First-principles data

Q: What does HSE06 give for GaSc3O6 [R3] ((0001) plane strained biaxially by +1%)?
A: The theoretical electronic band gap is 6.00 eV.

Task: estimate the LDA result for a nanosheet of BSb.
Answer: theoretical electronic band gap 0.30 eV